Relaxed structures from a DFT study of Ti in place of Al at the 180° domain wall on (10-10) in wurtzite AlN

They can include metastable forms and reference structures, such as a clean host or a free molecule. Learned potentials proposed many of the starting structures, and made any amorphous part.

The defect with the wall at one place (Al215N216Ti, charge +1), relaxed in r2SCAN+rVV10:
432
Lattice="14.9181 0 0 0 12.4148 0 -0.0006 1.5534 24.2525" pbc="T T T"
N 2.709 2.242 0.938
Al 4.63 2.242 0.947
N 7.682 2.242 0.938
Al 9.601 2.243 0.949
N 12.655 2.243 0.94
N 2.71 5.346 0.938
Al 4.63 5.346 0.947
N 7.681 5.346 0.939
Al 9.601 5.346 0.948
N 12.654 5.346 0.941
N 2.71 8.45 0.938
Al 4.63 8.45 0.947
N 7.681 8.45 0.939
Al 9.601 8.45 0.948
N 12.654 8.45 0.941
N 2.709 11.554 0.938
Al 4.63 11.554 0.947
N 7.682 11.554 0.938
Al 9.601 11.553 0.949
N 12.655 11.553 0.94
Al 14.574 2.243 0.95
Al 14.574 5.347 0.951
Al 14.574 8.449 0.951
Al 14.574 11.553 0.95
N 0.24 0.691 1.812
Al 2.128 0.691 1.804
N 5.213 0.691 1.812
Al 7.1 0.691 1.803
N 10.185 0.691 1.813
Al 12.072 0.691 1.805
N 0.24 3.794 1.813
Al 2.128 3.795 1.803
N 5.213 3.794 1.812
Al 7.1 3.794 1.803
N 10.185 3.794 1.813
Al 12.072 3.795 1.805
N 0.24 6.898 1.814
Al 2.128 6.898 1.804
N 5.213 6.898 1.812
Al 7.1 6.898 1.803
N 10.185 6.898 1.813
Al 12.072 6.898 1.805
N 0.24 10.002 1.813
Al 2.128 10.002 1.803
N 5.213 10.002 1.812
Al 7.1 10.002 1.803
N 10.185 10.002 1.813
Al 12.072 10.002 1.805
N 2.719 0.691 3.601
Al 4.616 0.691 3.61
N 7.692 0.691 3.601
Al 9.588 0.691 3.61
N 12.665 0.691 3.602
Al 14.561 0.691 3.61
N 2.72 3.794 3.601
Al 4.616 3.795 3.61
N 7.692 3.794 3.601
Al 9.588 3.795 3.61
N 12.665 3.794 3.602
Al 14.561 3.795 3.61
N 2.72 6.898 3.601
Al 4.616 6.898 3.61
N 7.691 6.898 3.601
Al 9.588 6.898 3.61
N 12.665 6.898 3.602
Al 14.561 6.898 3.611
N 2.72 10.002 3.601
Al 4.616 10.002 3.61
N 7.692 10.002 3.601
Al 9.588 10.002 3.61
N 12.665 10.002 3.602
Al 14.561 10.002 3.61
N 0.233 2.243 4.497
Al 2.13 2.243 4.49
N 5.206 2.243 4.497
Al 7.102 2.243 4.49
N 10.178 2.243 4.497
Al 12.074 2.243 4.49
N 0.233 5.346 4.497
Al 2.13 5.346 4.49
N 5.206 5.346 4.497
Al 7.102 5.346 4.49
N 10.178 5.346 4.497
Al 12.074 5.346 4.49
N 0.233 8.45 4.497
Al 2.13 8.45 4.49
N 5.206 8.45 4.497
Al 7.102 8.45 4.49
N 10.178 8.45 4.497
Al 12.074 8.45 4.49
N 0.233 11.554 4.497
Al 2.13 11.554 4.49
N 5.206 11.554 4.497
Al 7.102 11.554 4.49
N 10.178 11.554 4.497
Al 12.074 11.554 4.49
N 2.727 2.243 6.286
Al 4.614 2.243 6.297
N 7.699 2.243 6.286
Al 9.586 2.243 6.296
N 12.672 2.243 6.286
Al 14.559 2.243 6.295
N 2.727 5.347 6.286
Al 4.614 5.347 6.297
N 7.699 5.346 6.286
Al 9.586 5.346 6.296
N 12.672 5.346 6.286
Al 14.559 5.347 6.296
N 2.727 8.45 6.285
Al 4.614 8.45 6.297
N 7.698 8.45 6.286
Al 9.586 8.45 6.296
N 12.672 8.45 6.285
Al 14.559 8.45 6.295
N 2.727 11.554 6.286
Al 4.614 11.554 6.297
N 7.699 11.554 6.286
Al 9.586 11.554 6.296
N 12.672 11.554 6.286
Al 14.559 11.554 6.296
N 0.224 0.691 7.159
Al 2.144 0.691 7.151
N 5.195 0.691 7.16
Al 7.116 0.691 7.152
N 10.168 0.691 7.159
Al 12.088 0.691 7.151
N 0.224 3.795 7.159
Al 2.144 3.795 7.151
N 5.195 3.795 7.16
Al 7.116 3.795 7.152
N 10.168 3.795 7.159
Al 12.088 3.795 7.151
N 0.224 6.899 7.158
Al 2.144 6.899 7.151
N 5.196 6.898 7.16
Al 7.116 6.898 7.153
N 10.168 6.898 7.159
Al 12.088 6.899 7.151
N 0.224 10.002 7.158
Al 2.144 10.002 7.151
N 5.195 10.002 7.16
Al 7.116 10.002 7.153
N 10.168 10.002 7.159
Al 12.088 10.002 7.151
Al 0.322 0.691 9.033
N 2.241 0.691 9.033
Al 5.295 0.691 9.036
N 7.214 0.691 9.033
Al 10.266 0.691 9.035
N 12.187 0.691 9.032
Al 0.322 3.795 9.033
N 2.241 3.795 9.033
Al 5.295 3.795 9.036
N 7.215 3.795 9.033
Al 10.266 3.795 9.035
N 12.187 3.795 9.032
Al 0.322 6.9 9.033
N 2.241 6.899 9.033
Al 5.295 6.899 9.037
N 7.214 6.899 9.033
Al 10.266 6.899 9.035
N 12.186 6.899 9.031
Al 0.322 10.001 9.033
N 2.241 10.002 9.032
Al 5.295 10.002 9.037
N 7.214 10.002 9.033
Al 10.266 10.002 9.035
N 12.186 10.002 9.031
Al 2.825 2.243 9.891
N 4.712 2.243 9.908
Al 7.797 2.243 9.892
N 9.685 2.243 9.906
Al 12.768 2.243 9.889
N 14.656 2.243 9.904
Al 2.825 5.347 9.891
N 4.712 5.346 9.908
Al 7.796 5.347 9.893
N 9.684 5.347 9.906
Al 12.767 5.348 9.889
N 14.656 5.347 9.903
Al 2.824 8.45 9.893
N 4.712 8.45 9.908
Al 7.796 8.45 9.893
N 9.684 8.45 9.906
Al 12.768 8.45 9.891
N 14.656 8.45 9.906
Al 2.825 11.553 9.891
N 4.712 11.554 9.908
Al 7.796 11.554 9.893
N 9.684 11.554 9.906
Al 12.768 11.553 9.89
N 14.656 11.553 9.903
Al 0.339 2.243 11.689
N 2.234 2.243 11.696
Al 5.314 2.243 11.697
N 7.208 2.243 11.696
Al 10.282 2.243 11.695
N 12.179 2.243 11.694
N 2.233 5.347 11.695
Al 5.313 5.348 11.698
N 7.207 5.347 11.696
Al 10.282 5.349 11.695
N 12.178 5.348 11.693
Al 0.339 5.352 11.688
Al 0.338 8.451 11.694
N 2.233 8.451 11.696
Al 5.312 8.45 11.698
N 7.206 8.45 11.696
Al 10.283 8.451 11.696
N 12.178 8.451 11.694
Al 0.339 11.549 11.688
N 2.233 11.554 11.695
Al 5.313 11.553 11.698
N 7.207 11.554 11.696
Al 10.282 11.552 11.695
N 12.178 11.553 11.693
Al 2.826 3.797 12.579
N 4.722 3.795 12.594
Al 7.795 3.795 12.585
N 9.694 3.795 12.59
Al 12.762 3.798 12.577
N 14.664 3.797 12.582
Al 2.822 6.9 12.585
N 4.72 6.898 12.593
Al 7.794 6.899 12.586
N 9.693 6.899 12.591
Al 12.764 6.9 12.583
N 14.665 6.898 12.59
Al 2.822 10.001 12.585
N 4.72 10.003 12.593
Al 7.794 10.002 12.586
N 9.693 10.002 12.591
Al 12.764 10.001 12.583
N 14.665 10.003 12.591
Al 2.826 13.104 12.579
N 4.722 13.106 12.594
Al 7.795 13.106 12.585
N 9.694 13.106 12.59
Al 12.762 13.104 12.577
N 14.664 13.104 12.582
Al 0.344 3.825 14.351
N 2.233 3.796 14.383
Al 5.317 3.797 14.381
N 7.213 3.793 14.385
Al 10.278 3.801 14.377
N 12.18 3.8 14.379
Al 0.337 6.906 14.376
N 2.233 6.898 14.384
Al 5.312 6.9 14.381
N 7.209 6.899 14.384
Al 10.281 6.901 14.38
N 12.18 6.9 14.382
Al 0.337 9.996 14.376
N 2.233 10.003 14.384
Al 5.312 10.001 14.381
N 7.209 10.003 14.384
Al 10.281 10 14.38
N 12.18 10.002 14.382
Al 0.344 13.076 14.352
N 2.233 13.105 14.383
Al 5.317 13.104 14.381
N 7.213 13.108 14.385
Al 10.278 13.101 14.377
N 12.18 13.102 14.379
Al 2.837 2.243 15.247
N 14.655 2.244 15.241
N 4.72 2.243 15.283
Al 7.804 2.243 15.277
N 9.708 2.243 15.28
Al 12.727 2.244 15.256
N 4.723 5.346 15.281
Al 7.798 5.349 15.277
N 9.696 5.348 15.279
N 14.666 5.347 15.28
Al 2.831 5.352 15.275
Al 12.763 5.353 15.274
Al 2.825 8.451 15.277
N 4.721 8.451 15.28
Al 7.797 8.451 15.277
N 9.695 8.451 15.28
Al 12.765 8.451 15.277
N 14.665 8.451 15.281
Al 2.83 11.55 15.275
Al 12.763 11.549 15.274
N 4.723 11.556 15.281
Al 7.798 11.553 15.277
N 9.696 11.553 15.279
N 14.665 11.555 15.28
Ti 0.292 2.244 17.072
N 2.22 2.244 17.071
Al 5.321 2.244 17.072
N 7.216 2.244 17.071
Al 10.284 2.244 17.072
N 12.21 2.244 17.071
N 2.233 5.348 17.071
Al 5.317 5.349 17.071
N 7.213 5.345 17.072
Al 0.344 5.386 17.061
Al 10.277 5.354 17.07
N 12.181 5.352 17.069
Al 0.337 8.451 17.071
N 2.234 8.451 17.071
Al 5.313 8.451 17.071
N 7.209 8.451 17.071
Al 10.28 8.451 17.071
N 12.179 8.451 17.07
Al 0.344 11.516 17.061
Al 10.277 11.548 17.07
N 12.181 11.55 17.069
N 2.233 11.554 17.071
Al 5.317 11.553 17.071
N 7.213 11.556 17.072
Al 2.837 3.821 17.983
N 4.72 3.793 17.966
Al 7.804 3.796 17.968
N 9.708 3.795 17.968
Al 12.727 3.813 17.979
N 14.655 3.828 17.988
Al 2.829 6.905 17.97
N 4.723 6.898 17.967
Al 7.797 6.901 17.969
N 9.695 6.9 17.969
Al 12.764 6.905 17.971
N 14.664 6.905 17.972
Al 2.829 9.997 17.97
N 4.723 10.004 17.967
Al 7.797 10.001 17.969
N 9.695 10.002 17.969
Al 12.764 9.997 17.971
N 14.664 9.997 17.972
Al 2.837 13.081 17.983
N 4.72 13.109 17.966
Al 7.804 13.106 17.968
N 9.708 13.107 17.968
Al 12.727 13.088 17.979
N 14.655 13.074 17.987
Al 0.342 3.806 19.806
N 2.232 3.796 19.76
Al 5.315 3.796 19.766
N 7.212 3.795 19.757
Al 10.276 3.797 19.771
N 12.18 3.796 19.766
Al 0.336 6.904 19.769
N 2.234 6.899 19.758
Al 5.311 6.9 19.764
N 7.208 6.899 19.759
Al 10.279 6.901 19.765
N 12.18 6.899 19.76
Al 0.336 9.998 19.769
N 2.234 10.004 19.758
Al 5.311 10.002 19.764
N 7.208 10.003 19.759
Al 10.278 10.002 19.765
N 12.179 10.003 19.76
Al 0.342 13.096 19.806
N 2.232 13.107 19.76
Al 5.315 13.106 19.766
N 7.212 13.107 19.757
Al 10.276 13.105 19.771
N 12.18 13.106 19.766
Al 2.833 2.244 20.659
N 4.723 2.244 20.654
Al 7.8 2.244 20.654
N 9.695 2.244 20.658
Al 12.765 2.244 20.661
N 14.665 2.244 20.657
N 4.722 5.346 20.654
Al 7.799 5.349 20.654
N 9.694 5.348 20.657
Al 2.83 5.353 20.658
Al 12.766 5.353 20.661
N 14.663 5.353 20.663
Al 2.827 8.451 20.655
N 4.72 8.451 20.654
Al 7.798 8.451 20.654
N 9.694 8.451 20.657
Al 12.768 8.451 20.657
N 14.664 8.451 20.659
Al 2.83 11.549 20.658
Al 12.766 11.549 20.66
N 14.663 11.549 20.663
N 4.722 11.556 20.654
Al 7.798 11.553 20.654
N 9.694 11.554 20.657
N 2.224 2.244 22.442
N 7.199 2.244 22.443
N 12.171 2.244 22.447
N 2.225 5.347 22.444
N 7.199 5.347 22.444
N 12.17 5.348 22.447
N 2.225 8.451 22.443
N 7.198 8.451 22.444
N 12.17 8.451 22.445
N 2.225 11.555 22.444
N 7.199 11.555 22.444
N 12.17 11.554 22.447
Al 0.338 2.244 22.47
Al 5.313 2.244 22.46
Al 10.282 2.244 22.462
Al 5.312 5.348 22.459
Al 10.281 5.349 22.461
Al 0.338 5.352 22.469
Al 0.337 8.451 22.462
Al 5.311 8.451 22.458
Al 10.281 8.451 22.46
Al 0.338 11.551 22.468
Al 5.312 11.555 22.459
Al 10.281 11.554 22.461
Al 2.81 3.796 23.317
N 4.728 3.795 23.317
Al 7.781 3.796 23.316
N 9.701 3.796 23.32
Al 12.751 3.797 23.319
N 14.672 3.797 23.319
Al 2.809 6.901 23.317
N 4.728 6.899 23.317
Al 7.781 6.9 23.316
N 9.7 6.9 23.32
Al 12.751 6.901 23.319
N 14.672 6.901 23.322
Al 2.809 10.002 23.317
N 4.728 10.003 23.317
Al 7.781 10.003 23.316
N 9.7 10.003 23.32
Al 12.751 10.002 23.319
N 14.672 10.001 23.322
Al 2.81 13.106 23.317
N 4.728 13.107 23.317
Al 7.781 13.106 23.316
N 9.701 13.107 23.32
Al 12.751 13.106 23.319
N 14.672 13.106 23.319

The defect with the wall at one place (Al215N216Ti, charge +1), relaxed in r2SCAN+rVV10:
432
Lattice="14.9181 0 0 0 12.4148 0 -0.0006 1.5534 24.2525" pbc="T T T"
N 2.724 2.243 0.94
Al 4.644 2.243 0.943
N 7.696 2.243 0.942
Al 9.616 2.243 0.945
N 12.669 2.243 0.941
Al 14.589 2.244 0.942
N 2.724 5.346 0.94
Al 4.644 5.346 0.943
N 7.696 5.346 0.942
Al 9.616 5.346 0.945
N 12.669 5.346 0.941
Al 14.589 5.345 0.942
N 2.724 8.45 0.94
Al 4.644 8.45 0.943
N 7.696 8.45 0.942
Al 9.615 8.45 0.945
N 12.669 8.45 0.942
Al 14.589 8.449 0.942
N 2.724 11.554 0.94
Al 4.644 11.554 0.944
N 7.696 11.554 0.942
Al 9.615 11.554 0.945
N 12.669 11.554 0.942
Al 14.589 11.554 0.942
N 0.254 0.692 1.812
Al 2.143 0.692 1.798
N 5.226 0.691 1.814
Al 7.114 0.691 1.801
N 10.199 0.691 1.817
Al 12.086 0.691 1.8
N 0.254 3.794 1.814
Al 2.142 3.794 1.8
N 5.226 3.794 1.815
Al 7.114 3.794 1.802
N 10.199 3.794 1.817
Al 12.086 3.794 1.801
N 0.255 6.897 1.812
Al 2.143 6.897 1.798
N 5.226 6.898 1.814
Al 7.114 6.898 1.801
N 10.198 6.898 1.817
Al 12.086 6.897 1.8
N 0.254 10.002 1.813
Al 2.143 10.002 1.798
N 5.226 10.002 1.815
Al 7.114 10.002 1.801
N 10.199 10.002 1.817
Al 12.086 10.002 1.799
N 2.732 0.692 3.601
Al 4.628 0.693 3.604
N 7.703 0.691 3.605
Al 9.597 0.692 3.606
N 12.677 0.691 3.604
Al 14.572 0.696 3.597
N 2.732 3.794 3.602
Al 4.628 3.794 3.605
N 7.704 3.794 3.605
Al 9.598 3.794 3.607
N 12.678 3.794 3.604
Al 14.572 3.794 3.603
N 2.732 6.897 3.601
Al 4.628 6.896 3.604
N 7.703 6.898 3.605
Al 9.597 6.897 3.606
N 12.677 6.898 3.604
Al 14.572 6.893 3.597
N 2.731 10.002 3.603
Al 4.628 10.002 3.603
N 7.703 10.002 3.604
Al 9.596 10.002 3.606
N 12.677 10.002 3.605
Al 14.571 10.002 3.598
N 0.245 2.242 4.499
Al 2.146 2.244 4.492
N 5.217 2.243 4.5
Al 7.116 2.243 4.495
N 10.19 2.242 4.502
Al 12.088 2.244 4.494
N 0.245 5.346 4.499
Al 2.146 5.345 4.492
N 5.217 5.346 4.5
Al 7.116 5.346 4.495
N 10.19 5.347 4.502
Al 12.088 5.345 4.494
N 0.247 8.448 4.491
Al 2.148 8.448 4.486
N 5.216 8.45 4.498
Al 7.115 8.45 4.493
Al 12.084 8.448 4.487
N 10.188 8.45 4.503
N 0.247 11.556 4.491
Al 2.148 11.556 4.486
N 5.216 11.554 4.498
Al 7.115 11.554 4.493
N 10.188 11.553 4.503
Al 12.084 11.556 4.487
N 2.73 2.244 6.29
Al 4.629 2.245 6.288
N 7.701 2.243 6.293
Al 9.598 2.244 6.29
N 12.677 2.242 6.293
Al 14.573 2.25 6.285
N 2.73 5.346 6.29
Al 4.629 5.344 6.288
N 7.701 5.347 6.293
Al 9.598 5.345 6.29
N 12.677 5.347 6.293
Al 14.573 5.34 6.285
N 2.729 8.446 6.287
Al 4.632 8.445 6.285
Al 9.593 8.448 6.29
N 12.677 8.449 6.291
Al 14.566 8.42 6.26
N 7.697 8.452 6.293
N 2.729 11.559 6.287
Al 4.632 11.559 6.285
N 7.697 11.552 6.293
Al 9.593 11.556 6.29
N 12.677 11.555 6.291
Al 14.566 11.584 6.26
N 0.255 10.002 7.149
N 0.244 0.691 7.188
Al 2.147 0.697 7.182
N 5.214 0.692 7.188
Al 7.112 0.693 7.186
N 10.186 0.69 7.19
Al 12.079 0.696 7.183
N 0.244 3.795 7.19
Al 2.145 3.795 7.185
N 5.215 3.795 7.188
Al 7.113 3.795 7.186
N 10.188 3.795 7.189
Al 12.084 3.795 7.185
N 0.244 6.898 7.188
Al 2.147 6.893 7.182
N 5.214 6.897 7.188
Al 7.112 6.897 7.186
N 10.186 6.9 7.19
Al 12.079 6.894 7.183
Al 2.183 10.002 7.165
N 5.202 10.002 7.189
Al 7.106 10.002 7.186
N 10.19 10.002 7.192
Al 12.074 10.002 7.156
N 2.729 0.696 8.978
Al 4.633 0.698 8.978
N 7.697 0.689 8.981
Al 9.593 0.693 8.979
N 12.677 0.692 8.979
Al 14.566 0.73 8.97
N 2.731 3.795 8.979
Al 4.63 3.795 8.98
N 7.701 3.795 8.98
Al 9.597 3.795 8.979
N 12.676 3.795 8.979
Al 14.573 3.795 8.98
N 2.729 6.894 8.978
Al 4.633 6.892 8.978
N 7.697 6.9 8.981
Al 9.593 6.896 8.979
N 12.677 6.898 8.979
Al 14.566 6.859 8.97
N 2.7 10.002 8.98
Al 4.626 10.002 8.981
N 7.694 10.002 8.98
Al 9.589 10.002 8.981
N 12.69 10.002 8.98
Ti 14.618 10.002 8.981
N 0.246 2.249 9.881
Al 2.146 2.249 9.88
N 5.215 2.244 9.878
Al 7.113 2.244 9.878
N 10.187 2.242 9.876
Al 12.081 2.249 9.879
N 0.246 5.341 9.881
Al 2.146 5.34 9.88
N 5.215 5.346 9.878
Al 7.113 5.345 9.878
N 10.187 5.348 9.876
Al 12.081 5.341 9.879
N 0.255 8.417 9.897
Al 2.183 8.432 9.887
Al 7.106 8.45 9.877
Al 12.073 8.424 9.892
N 5.202 8.451 9.877
N 10.189 8.453 9.875
N 0.255 11.587 9.897
Al 2.183 11.572 9.887
N 5.202 11.553 9.877
Al 7.106 11.555 9.877
N 10.189 11.552 9.875
Al 12.073 11.58 9.892
N 2.73 2.243 11.669
Al 4.631 2.245 11.674
N 7.702 2.243 11.668
Al 9.599 2.244 11.673
N 12.676 2.243 11.667
Al 14.574 2.248 11.678
N 2.73 5.347 11.669
Al 4.631 5.345 11.674
N 7.702 5.347 11.668
Al 9.599 5.346 11.673
N 12.676 5.348 11.667
Al 14.574 5.342 11.678
N 2.73 8.45 11.675
Al 4.634 8.449 11.68
Al 14.568 8.44 11.715
N 7.698 8.451 11.666
Al 9.595 8.45 11.675
N 12.678 8.45 11.669
N 2.73 11.555 11.675
Al 4.634 11.556 11.68
N 7.698 11.554 11.666
Al 9.595 11.555 11.675
N 12.678 11.555 11.669
Al 14.568 11.565 11.715
N 0.245 3.795 12.568
Al 2.142 3.795 12.566
N 5.216 3.795 12.566
Al 7.112 3.795 12.563
N 10.19 3.795 12.563
Al 12.083 3.795 12.564
N 0.246 6.893 12.572
Al 2.144 6.893 12.57
N 5.216 6.898 12.566
Al 7.111 6.897 12.563
N 10.188 6.9 12.563
Al 12.08 6.893 12.568
N 0.245 10.002 12.566
Al 2.145 10.002 12.57
N 5.214 10.002 12.567
Al 7.11 10.002 12.563
N 10.187 10.002 12.563
Al 12.077 10.002 12.568
N 0.246 13.112 12.572
Al 2.144 13.112 12.57
N 5.216 13.107 12.566
Al 7.111 13.108 12.563
N 10.188 13.105 12.563
Al 12.08 13.112 12.568
N 2.74 3.795 14.355
Al 4.629 3.795 14.369
N 7.712 3.795 14.353
Al 9.599 3.795 14.367
N 12.685 3.795 14.352
Al 14.573 3.795 14.371
N 2.74 6.898 14.356
Al 4.629 6.898 14.37
N 7.711 6.899 14.352
Al 9.598 6.899 14.368
N 12.685 6.899 14.353
Al 14.572 6.895 14.378
N 2.739 10.003 14.356
Al 4.628 10.003 14.371
N 7.71 10.003 14.352
Al 9.597 10.003 14.369
N 12.685 10.003 14.352
Al 14.572 10.003 14.379
N 2.74 13.107 14.356
Al 4.629 13.107 14.37
N 7.711 13.106 14.352
Al 9.598 13.107 14.368
N 12.685 13.106 14.353
Al 14.572 13.111 14.378
N 0.238 2.245 15.231
Al 2.158 2.245 15.229
N 5.21 2.244 15.229
Al 7.129 2.244 15.225
N 10.182 2.243 15.226
Al 12.1 2.245 15.226
N 0.238 5.345 15.231
Al 2.158 5.346 15.229
N 5.21 5.347 15.229
Al 7.129 5.347 15.225
N 10.182 5.347 15.226
Al 12.1 5.346 15.226
N 0.238 8.45 15.229
Al 2.159 8.45 15.229
N 5.209 8.45 15.229
Al 7.129 8.45 15.225
N 10.182 8.451 15.226
Al 12.1 8.45 15.226
N 0.238 11.555 15.229
Al 2.159 11.556 15.229
N 5.209 11.555 15.229
Al 7.129 11.555 15.225
N 10.182 11.554 15.226
Al 12.1 11.555 15.226
Al 0.336 2.244 17.112
N 2.256 2.244 17.102
Al 5.309 2.244 17.11
N 7.229 2.244 17.1
Al 10.28 2.244 17.109
N 12.201 2.244 17.1
Al 0.336 5.346 17.112
N 2.256 5.347 17.102
Al 5.309 5.347 17.11
N 7.229 5.347 17.1
Al 10.28 5.347 17.109
N 12.201 5.347 17.1
Al 0.336 8.451 17.112
N 2.256 8.451 17.102
Al 5.309 8.451 17.11
N 7.229 8.451 17.1
Al 10.28 8.451 17.109
N 12.201 8.451 17.099
Al 0.336 11.555 17.112
N 2.256 11.555 17.102
Al 5.309 11.555 17.11
N 7.229 11.555 17.1
Al 10.28 11.555 17.109
N 12.201 11.555 17.099
Al 2.839 3.796 17.967
N 4.726 3.796 17.975
Al 7.81 3.795 17.965
N 9.698 3.796 17.974
Al 12.782 3.795 17.965
N 14.67 3.796 17.976
Al 2.838 6.899 17.966
N 4.725 6.899 17.974
Al 7.81 6.899 17.965
N 9.698 6.899 17.974
Al 12.782 6.899 17.965
N 14.67 6.899 17.974
Al 2.838 10.003 17.966
N 4.725 10.003 17.974
Al 7.81 10.003 17.965
N 9.698 10.003 17.974
Al 12.782 10.003 17.965
N 14.67 10.003 17.974
Al 2.838 13.107 17.966
N 4.726 13.107 17.975
Al 7.81 13.107 17.965
N 9.698 13.107 17.974
Al 12.782 13.107 17.965
N 14.67 13.107 17.975
Al 0.349 3.796 19.772
N 2.245 3.796 19.763
Al 5.323 3.796 19.772
N 7.219 3.796 19.763
Al 10.294 3.796 19.771
N 12.191 3.796 19.762
Al 0.349 6.899 19.772
N 2.245 6.899 19.763
Al 5.322 6.899 19.771
N 7.219 6.899 19.762
Al 10.294 6.899 19.771
N 12.191 6.899 19.762
Al 0.349 10.003 19.772
N 2.245 10.003 19.763
Al 5.322 10.003 19.771
N 7.218 10.003 19.762
Al 10.294 10.003 19.771
N 12.191 10.003 19.762
Al 0.349 13.107 19.772
N 2.245 13.107 19.763
Al 5.322 13.107 19.771
N 7.219 13.107 19.762
Al 10.294 13.107 19.771
N 12.191 13.107 19.762
Al 2.836 2.244 20.652
N 4.732 2.244 20.659
Al 7.808 2.244 20.651
N 9.705 2.244 20.659
Al 12.78 2.244 20.651
N 14.677 2.244 20.659
Al 2.836 5.348 20.652
N 4.732 5.348 20.659
Al 7.808 5.347 20.651
N 9.705 5.348 20.659
Al 12.78 5.348 20.651
N 14.677 5.348 20.659
Al 2.836 8.451 20.652
N 4.732 8.451 20.659
Al 7.808 8.451 20.651
N 9.705 8.451 20.659
Al 12.78 8.451 20.651
N 14.677 8.451 20.658
Al 2.836 11.555 20.652
N 4.732 11.555 20.659
Al 7.808 11.555 20.651
N 9.705 11.555 20.659
Al 12.78 11.555 20.651
N 14.677 11.555 20.658
N 2.238 2.244 22.447
N 7.211 2.244 22.447
N 12.183 2.244 22.447
N 2.238 5.348 22.447
N 7.212 5.348 22.447
N 12.183 5.348 22.447
N 2.238 8.451 22.447
N 7.212 8.451 22.447
N 12.183 8.451 22.447
N 2.238 11.555 22.447
N 7.211 11.555 22.447
N 12.183 11.555 22.447
Al 0.351 2.244 22.457
Al 5.324 2.244 22.457
Al 10.296 2.244 22.458
Al 0.351 5.348 22.457
Al 5.324 5.348 22.457
Al 10.296 5.348 22.458
Al 0.351 8.451 22.457
Al 5.324 8.451 22.457
Al 10.296 8.451 22.458
Al 0.351 11.555 22.457
Al 5.324 11.555 22.457
Al 10.296 11.555 22.458
Al 2.822 3.796 23.312
N 4.742 3.796 23.32
Al 7.794 3.796 23.314
N 9.715 3.796 23.322
Al 12.766 3.796 23.313
N 14.686 3.796 23.32
Al 2.822 6.899 23.312
N 4.742 6.899 23.32
Al 7.794 6.899 23.314
N 9.715 6.899 23.322
Al 12.766 6.899 23.312
N 14.686 6.899 23.32
Al 2.822 10.003 23.312
N 4.742 10.003 23.32
Al 7.794 10.003 23.314
N 9.714 10.003 23.322
Al 12.766 10.003 23.313
N 14.686 10.003 23.32
Al 2.822 13.107 23.312
N 4.742 13.107 23.32
Al 7.794 13.107 23.314
N 9.714 13.107 23.322
Al 12.766 13.107 23.313
N 14.686 13.107 23.32
